Simulation summary

At the RPBE level, interstitial C at the Σ75 (3 -4 0)/(2 -11 10) 52.2° asymmetric grain boundary in CsCl-type NiAl (MLIP stability rank 98/108 (rank 1 most stable), solute coverage 0.81 atoms/nm²) (remark: not checked against measurements; may depend on the cell's size) shows a segregation energy relative to the most stable site in bulk NiAl (negative if bound) of 0.00 eV.